1. tetragonal Ca2Pb7F18 (#136): r2SCAN meta-GGA total magnetic moment per atom 0.0 μB/atom
2. tetragonal SrPb2Sn (#123): DFT (PBEsol) total magnetic moment per atom 0.0 μB/atom
3. hexagonal LiSrSb (#194): HSE06 hybrid DFT total magnetic moment per atom 0.0 μB/atom
4. rhombohedral LiReN2 (#160): r2SCAN meta-GGA total magnetic moment per atom 0.0 μB/atom
5. tetragonal CaMgH (#129): r2SCAN meta-GGA total magnetic moment per atom 0.0 μB/atom
6. monoclinic Li5CdO3 (#11): HSE06 hybrid DFT total magnetic moment per atom 0.0 μB/atom
7. rhombohedral LiBe2(BO3)F2 (#155): r2SCAN+rVV10 total magnetic moment per atom 0.0 μB/atom
8. orthorhombic Ag2ZnI4 (#31): r2SCAN+rVV10 total magnetic moment per atom 0.0 μB/atom